Calculated properties

[r²SCAN] iron diboride(101) slab (space group Pnma), non-spin-polarized: γ_surf = 2.90 J m-2
[r²SCAN] PdIrO₄(102̄) slab (space group P2/m): γ_surf = 1.33 J m-2
[r²SCAN+rVV10] HfTi2N4 (space group Cmcm), (011) surface: γ_surf = 2.26 J m-2
[r²SCAN] AlB2-type scandium diboride(0001) slab: γ_surf = 3.44 J m-2
[r²SCAN] Co₈Pt₃(107) slab (space group I4/mmm) (remark: perhaps lowered by a distortion): γ_surf = 2.05 J m-2
[r²SCAN] AgAsSe(110) slab (space group Pbcn): γ_surf = 0.27 J m-2
[r²SCAN] 6H-BaTcO₃(101̄2) slab (remark: perhaps lowered by a distortion): γ_surf = 1.37 J m-2
[r²SCAN] B₈O(010) slab (space group Cm): γ_surf = 2.79 J m-2
[r²SCAN+rVV10] Sb3Se4 (space group C2/m), (001) surface: γ_surf = 0.14 J m-2
[r²SCAN] BaPd₂InSn(001) slab (space group P4/nmm): γ_surf = 0.82 J m-2
[r²SCAN] Ni₁₀ZnP₃(101̄1) slab (space group P3̄m1), non-spin-polarized: γ_surf = 1.90 J m-2
[r²SCAN] ScCu₂Si₂(114) slab (space group I4/mmm): γ_surf = 1.61 J m-2
[r²SCAN] Hf₄Ni₃P₈(114) slab (space group P4̄m2), non-spin-polarized: γ_surf = 1.35 J m-2
[r²SCAN] potassium pyrosulfate(001) slab (space group C2/c): γ_surf = 0.25 J m-2
[r²SCAN] Sr2YCu2GaO7 (space group Ima2), (211) surface (remark: may be polar): γ_surf = 1.20 J m-2
[r²SCAN] Y3Cu2 (space group Cmmm), (111) surface: γ_surf = 1.14 J m-2
[r²SCAN+rVV10] chalcopyrite magnesium silicon arsenide(102) slab: γ_surf = 0.87 J m-2
[r²SCAN] ZrSi₂O₆(111̄) slab (space group C2/c): γ_surf = 1.00 J m-2
[r²SCAN] Ba₄P₂O(100) slab (space group Cmce): γ_surf = 0.50 J m-2
[r²SCAN] cubic perovskite PZO(100) slab: γ_surf = 0.67 J m-2
[r²SCAN] zirconium monogermanide(110) slab (space group Pnma): γ_surf = 1.49 J m-2
[r²SCAN+rVV10] Rb₃Hg₄Bi₂(111) slab (space group C2/m): γ_surf = 0.41 J m-2
[r²SCAN] MnCo5Ga2 (space group I4/mmm), (114) surface: γ_surf = 2.03 J m-2
[r²SCAN] Zr₂Ir(301) slab (space group I4/mcm): γ_surf = 2.04 J m-2